First-principles data

We ran LAK on r2SCAN geometries on an O atom (bonded to 1 In and 2 Ga at 1.86 to 2.22 Å) in amorphous indium-gallium oxide (1:5 In:Ga) (defect-free quenched configuration #6) (remark: such values missed their lab check; a learned potential made the glass) and found that its ¹⁷O quadrupolar coupling constant C_Q is 4.56 MHz.

When the gas-phase dissociative ionization e⁻ + Ru(CO)3(OH2) → Ru(CO)2(OH2) + CO⁺ + 2 e⁻ is calculated with CCSD(T)//ωB97X-D3(BJ) (remark: not checked against measurements; some of this molecule's thresholds have a large triples correction), the minimum energy thermochemically required for the reaction at 0 K is 15.47 eV.

We ran ωB97M-V/SMD//B3LYP-D4 on the third intermediate in the aqueous cleavage of the Si-O bond of SiF3-OSi(OH)3 (a cluster model of SiO2) by H2O2 (keeping its O-O bond) (3 further explicit waters, etchant at 1 mol/L, associative path; at this point: adduct) and found that its Wiberg index of the scissile Si–O bond to the leaving group is 0.33, its IAO charge on the central Si atom is 1.96 e and its IAO charge q(O) of the leaving atom is -0.84 e.

When adsorbed atomic H on Al-terminated NiAl(100) is calculated with r2SCAN+rVV10//rev-vdW-DF2 (remark: the same calculation in rev-vdW-DF2 missed its lab check), the formation energy relative to H2(g) is -0.58 eV.

When C on O's site with added H near the interface of amorphous SiO2 on amorphous InGaZnO4 (6.7 Å into the amorphous InGaZnO4 from interface 2) is calculated with HSE (remark: one site in one model; a metastable level; the glass itself may hold the carrier; includes a wider rearrangement of the stack; an unsure charge correction; this method missed its lab check), the defect level (+4/+3) above E_V of a-InGaZnO4 is 2.01 eV.

We ran HSE on a sulfur–vacancy defect pair (S_C–V_Si) in 4H-carborundum (4H polytype, charge +1, spin 3/2, on the hexagonal site of Si and the quasi-cubic site of C, about Cs symmetry, nucleus: C with 3 Si at 1.84 to 1.85 Å, with the most spin, mean of 3 alike) (remark: a state with opposed spins is lower; the ground state is unsure) and found that its principal ¹³C hyperfine coupling constant of smallest magnitude is 13.3 MHz, its intermediate-magnitude principal value of the ¹³C hyperfine tensor is 13.4 MHz, its ¹³C hyperfine principal value A_zz (largest in magnitude) is 77.0 MHz and its part of the ¹³C hyperfine constant a_iso due to core-electron spin polarization is -24.4 MHz.

When a Ga atom (bonded to 5 O; to 4 O without the defect; 2.29 Å from the defect) (the higher in coupling of 2 such) at interstitial H (charge -1; as a hydroxyl; nearest metals Ga at 2.3 Å, Ga at 2.3 Å, Zn at 3.0 Å, Ga at 3.0 Å and Ga at 3.1 Å) in amorphous gallium-zinc oxide (5:1 Ga:Zn) is calculated with HSE06 on r2SCAN geometries (remark: such values missed their lab check; a learned potential made the glass; the structure isn't a minimum in HSE06; metals trap two of the electrons), the ⁷¹Ga quadrupole coupling constant (C_Q) is 19.4 MHz.

We ran r2SCAN+rVV10 on rev-vdW-DF2 geometries on an ordered monolayer of the carboxylic acid C12H22O2 (R-COOH → RCOO* + ½ H2, R = undec-10-enyl) on pristine Cu(100) (grafting density 3.94 molecules/nm², 1 per simulation cell) (remark: not checked against measurements) and found that its per-molecule reaction energy ΔE_r (from the uncoated surface and gaseous reactant, ΔE_r < 0 favorable) is -2.04 eV and its φ (uncoated substrate) is 4.69 eV.

When Li on Ga's site next to interstitial F in wurtzite GaN in P63mc (charge -1, atom: F with 1 N at 1.49 Å and 1 Li at 1.75 Å, part of the defect) is calculated with PBEsol ΔSCF on r2SCAN geometries (remark: such values missed their lab check, which had only other elements), the F 1s BE shift referenced to the fluorine-on-nitrogen defect with charge +2 is -1.52 eV.

When a sodium interstitial (Na_i) in GaAl3P4 in P-43m (chemically ordered alloy, elemental reservoirs (Δμ_i = 0 for all species)) is calculated with rev-vdW-DF2 with HSE06 band edges (remark: a lower state may be missing; not checked against measurements), the defect formation energy with E_F halfway between the VBM and CBM is 1.20 eV and the q minimizing the formation energy E_f(q) at E_F = E_g/2 above the VBM is 1 e.

We ran LAK on r2SCAN geometries on an O atom (bonded to 4 In at 2.06 to 2.33 Å) in amorphous-phase In2O3 (defect-free quenched configuration #6) (remark: such values missed their lab check; a learned potential made the glass) and found that its ¹⁷O quadrupolar coupling constant C_Q is -2.22 MHz.

We ran rev-vdW-DF2 on CHCO* on Rh(100) and found that its sum of net atomic Bader charges over the adsorbate is -0.44 e, its ΔΦ_ads at an area of 1.16 nm² per adsorbate is 0.20 eV and its largest harmonic frequency of the adsorbed species is 2943 cm-1.

We ran r2SCAN with a full core hole on an O atom (neighbours Zn at 1.95 Å (which has 4 O), Zn at 1.96 Å (4 O), Zn at 2.01 Å (4 O), Zn at 2.07 Å (4 O)) in amorphous gallium-zinc oxide (1:5 Ga:Zn) (defect-free, melt-quenched sample 6, broadened by 1 eV, energy scale aligned to the experimental peak of ZnO) (remark: not checked against measurements; a learned potential made the glass) and found that its oxygen K-edge photoabsorption cross section at peak 1 of 3 is 1.02 Mb, its oxygen K-edge photoabsorption cross section at peak 2 of 3 is 0.82 Mb and its absolute height of the 3rd of 3 oxygen K-edge absorption peaks is 0.61 Mb.

We ran optB88-vdW//rev-vdW-DF2 on an adlayer of CN on Al/Cu-terminated η2-CuAl(001) (axes b < c < a) (1.23 nm² cell) (remark: not checked against measurements; the surface itself rearranges) and found that its average formation energy per adsorbate at a coverage of 5.7 nm⁻², relative to gas-phase CH4, NH3 and H2 is 2.01 eV.

We ran a collision-limit estimate on ωB97M-V//PBE0-D3(BJ) on the gas-phase reaction WOCl4(NCMe) → WOCl4 + MeCN (NCMe: acetonitrile) (remark: not checked against measurements) and found that its common logarithm of an upper bound on the high-pressure-limit rate constant in s⁻¹ at 200 °C is 10.4, its common logarithm of an upper bound on the high-pressure-limit rate constant in s⁻¹ at 300 °C is 11.6 and its common logarithm of an upper bound on the high-pressure-limit rate constant in s⁻¹ at 400 °C is 12.5.

When vacancy-compensated Gd-doped Pca2₁ HfO2, Gd on 12.5% of cation sites and vacancies on 3.12% of O sites ((111)-oriented film at 0% epitaxial strain, biaxial, one Hf28Gd4O62 special quasirandom structure, uniform switching through the t-phase) is calculated with HSE06 on r2SCAN+rVV10 geometries (remark: the tetragonal structure is distorted; 4f levels left out), the theoretical energy gap (at the transition state) is 5.6 eV.

We ran r2SCAN on HSE06 geometries on Y on Hf's site next to interstitial Cu in monoclinic HfO2 in P21/c (charge +1, spin 1/2, about C1 symmetry, nucleus: Hf with 7 O at 2.05 to 2.23 Å and 1 Cu at 2.55 Å, 2.55 Å from the atom with the most spin) and found that its atomic spin population (Voronoi partitioning) is -0.006 electrons.

When Mn at the Mo(110)/β-Si3N4(0001) coincidence interface (1.05 nm² of interface per solute atom, surface cell ratio 15:2, relative rotation 19.5°, residual Si3N4 strain 3.6% / 1.5%) is calculated with r²SCAN (remark: not checked against measurements; an idealized interface, with no sites tried inside the Si3N4; the fracture surfaces are metastable; the parted face has a broken bond, near which the guest sits; includes a transfer of charge that parted faces wouldn't have), the surface segregation energy, substitutional solute in bulk Mo to the Si3N4 fracture surface, negative if bound is -2.71 eV.

We ran harmonic transition-state theory on RPBE//rev-vdW-DF2 on the reaction Rh(CH2CHCH2)(CO)2* → Rh(CH2CCH2)(CO)2* + H* on Si-terminated MnP-type RhSi(011) (axes b < a < c) precovered with 12.6 H per nm² (periodic surface cell of 1.58 square nanometres) (remark: the layer rearranges into a higher form than its reference, and a lower one may exist; the barrier may be too low, as DFT didn't follow the whole path; may be too fast, as any rise to the separated fragments isn't counted; the reactant is unbound in this method, so this means little) and found that its log10 of the forward rate coefficient in s⁻¹ at 200 °C is -4.3, its log10 of the forward rate coefficient in s⁻¹ at 300 °C is -1.2 and its log10 of the forward rate coefficient in s⁻¹ at 400 °C is 1.1.

We ran RPBE//rev-vdW-DF2 on MoBr4 adsorbed on the Cl-precovered (8.1 nm⁻²), Si-terminated (112) surface of tetragonal MoSi2 (periodic surface cell of 1.24 square nanometres) (remark: the same calculation in rev-vdW-DF2 missed its lab check on clean surfaces; the surface itself rearranges; the layer has a lower arrangement that the search missed; may include a further rebuilding of the surface) and found that its binding energy to the surface (negative if bound) is 0.76 eV.

When an O atom (bonded to 3 In at 2.08 to 2.13 Å) (the higher in coupling of 2 such) in a-InGaZnO (In:Ga:Zn = 3:1:1) (defect-free quenched configuration #8) is calculated with r2SCAN with semicore states (remark: such values missed their lab check; a learned potential made the glass), the ¹⁷O quadrupolar coupling constant C_Q is 5.43 MHz.

We ran ωB97X-D3(BJ) on the protolysis of Hf(N(CH3)2)4 by N2H4 in the gas phase, giving Hf(N(CH3)2)3(NH2NH) and HN(CH3)2 and found that its distance between the newly bonded Hf and N atoms in the first product is 2.06 Å, its Mayer bond order of the first product's new hafnium–nitrogen bond is 1.20, its Hirshfeld atomic charge of hafnium in product 1 is 0.68 e, its H-N distance (new bond, second product) is 1.01 Å and its Mayer's bond order for the new hydrogen-nitrogen bond in the second-listed product is 0.98.

We ran HSE06 at r2SCAN's lattice on a fluorine–hydrogen defect pair (F_O–H_i) in cubic yttrium sesquioxide (C1 geometry, q = 0) and found that its shortest H–Y bond length at the defect (80-site supercell, single k-point) is 2.180 Å and its average F–Y bond length (2 bonds of the defect F, 80-site supercell, single k-point) is 2.374 Å.

When a carbon–vacancy defect pair (C_O–V_O) in alpha-aluminum(III) oxide (charge -1, C1 symmetry, atom: the defect's C, with 4 Al as neighbours) is calculated with r²SCAN, the single-atom spring constant k_max along the stiffest direction with all other atoms clamped is 42.6 eV/Å², the self-force constant along the middle principal axis with the rest of the lattice frozen is 29.2 eV/Å² and the lowest eigenvalue of the single-atom Hessian (all other atoms frozen) is 15.2 eV/Å².